DFT results

SnI2Cl6 [P-1]
functional: rev-vdW-DF2
magnetic moment per atom: 0.00 Bohr magnetons per atom

Br<sub>2</sub>SSe [Cc]
functional: r2SCAN+rVV10
magnetic moment per atom: 0.00 Bohr magnetons per atom

F<sub>6</sub>GaLu [R-3]
functional: r2SCAN
magnetic moment per atom: 0.00 Bohr magnetons per atom

MgAl2Te2S2 [R-3m]
functional: r2SCAN
magnetic moment per atom: 0.00 Bohr magnetons per atom

Re<sub>3</sub>Tc [Pm-3m]
functional: LDA
magnetic moment per atom: 0.00 Bohr magnetons per atom

WMo2Te2O15 [Cc]
functional: r2SCAN
magnetic moment per atom: 0.00 Bohr magnetons per atom

β-YF3-type F<sub>3</sub>Lu
functional: r2SCAN
magnetic moment per atom: 0.00 Bohr magnetons per atom

Pb2TiO4 [Imm2]
functional: r2SCAN
magnetic moment per atom: 0.00 Bohr magnetons per atom

Ba<sub>2</sub>LaP<sub>2</sub> [P-3m1]
functional: optB86b-vdW
magnetic moment per atom: 0.00 Bohr magnetons per atom

Ba<sub>2</sub>IIrPd [P-6m2]
functional: r2SCAN+rVV10
magnetic moment per atom: 0.00 Bohr magnetons per atom

Li2Rh2PdZn [P4/mmm]
functional: r2SCAN
magnetic moment per atom: 0.00 Bohr magnetons per atom

BaGe<sub>2</sub>O<sub>6</sub>Sr [C2/c]
functional: r2SCAN
magnetic moment per atom: 0.00 Bohr magnetons per atom